Task: estimate the HSE06 result for Pb4SnSTe4 (space group R-3m, No. 166).
Answer: theoretical minimum direct band gap 0.800 eV

Task: estimate the optB88-vdW result for HfZrS2Te2 (space group P3m1, No. 156).
Answer: K0 31 GPa

Task: estimate the PBEsol result for Mg2YAs2 (space group P-3m1, No. 164).
Answer: K0 69 GPa

Task: estimate the PBEsol result for V4Au3 (space group P6/mmm, No. 191).
Answer: N(E) within ~0.4 eV of EF 1.305 states/eV per atom, shear modulus (VRH average) 66.30 GPa, VRH Young's modulus 177.7 GPa, C11 272.5 GPa, C12 187.3 GPa and C13 112.9 GPa

Q: What does LDA give for MoNbAl2 (space group P4/mmm, No. 123)?
A: The N(E) within ~0.2 eV of EF is 0.665 states/eV per atom and the mean Fermi velocity ⟨vF⟩ is 5.362 10⁵ m/s.

Task: estimate the HSE06 result for Ba2ZrTiO6 (space group Fm-3m) (-0.75% uniaxial strain along [111]).
Answer: theoretical minimum direct band gap 3.843 eV

Task: estimate the HSE06 result for Mg2In (space group Immm).
Answer: theoretical energy band gap 0.0 eV
Experimentally, Mg2In (P-62m) has a band gap of 0 eV (a metal, no gap).

Q: What does PBEsol give for YTiPt4Al2 (space group P-6m2, No. 187)?
A: The electrical resistivity at 300 K is 33 μΩ cm.

Task: estimate the LDA result for MgZnS2 (space group I4_1/amd, No. 141).
Answer: mean atomic volume 16 Å³/atom

Q: What does r2SCAN give for Sn5Se3Te2 (space group Immm, No. 71) (with the lattice vectors of Pb5Se3Te2)?
A: The theoretical energy band gap is 0.0 eV.

Q: What does r2SCAN give for CdNb2O6 (space group C2/m) (remark: without LO-TO splitting)?
A: The highest Γ-point phonon frequency is 851 1/cm.

Q: What does HSE06 give for LaSi3 (space group Pmmn, No. 59)?
A: The mean atomic volume is 20 Å³/atom.

Q: What does r2SCAN give for Mg2Cd3Se3S2 (space group Cm, No. 8)?
A: The electron band mass is 0.18 m0.

Q: What does PBEsol give for NaGaSe2 (space group I-42d, No. 122)?
A: The mean atomic volume is 26 Å³/atom.

Q: What does PBEsol give for LaTaNbRu3 (space group I4/mmm, No. 139)?
A: The mean atomic volume is 17 Å³/atom.

Q: What does r²SCAN+rVV10 give for MnAg2AuS4 (space group I-42m, No. 121) (ε_biax = +1% in the (001) plane, all other strains zero)?
A: The net spin moment is 0.3 μB per atom.

Task: estimate the r2SCAN result for CaAlLaAg (space group P4mm) (on the lattice of CaMgLaAg) (remark: doubtful).
Answer: N(E) within ~0.2 eV of EF 0.656 states/eV per atom and mean Fermi velocity ⟨vF⟩ 2.762 10⁵ m/s

Q: What does PET-OMat-S+D3(BJ) (machine-learned potential) give for zinc blende indium nitride (+1.6% biaxial strain parallel to (001))?
A: The strain energy per atom is 3.423 meV atom⁻¹ and the half-trace of the in-plane stress tensor (compression negative) is 2.171 GPa.

Task: estimate the rSCAN result for LiZnSb (space group F-43m).
Answer: theoretical minimum direct band gap 1.212 eV

Task: estimate the HSE06 result for Sr2PtI (space group P21/m).
Answer: theoretical energy band gap 0.0 eV

Task: estimate the HSE06 result for BaCuSn (space group P6_3/mmc, No. 194).
Answer: lowest zone-centre optic mode frequency (negative when imaginary) 51.50 1/cm

Q: What does PBEsol give for SrCa4CdSe6 (space group C2/m) (-3.6% biaxial strain in the (010) plane)?
A: The strain energy per atom is 22.37 meV atom⁻¹ and the half-trace of the in-plane stress tensor (compression negative) is -4.080 GPa.

Q: What does PET-MAD-S 1.6 (machine-learned potential) give for Zr3Ti6CN2 (space group C2/m, No. 12) (+1.6% biaxial strain parallel to (001)) (remark: without LO-TO splitting)?
A: The highest Γ-point phonon frequency is 619 1/cm.

Task: estimate the HSE06+D3(BJ) result for Sc2OS2 (space group Cmc2_1, No. 36).
Answer: lowest zone-centre optic mode frequency (negative when imaginary) 139.7 1/cm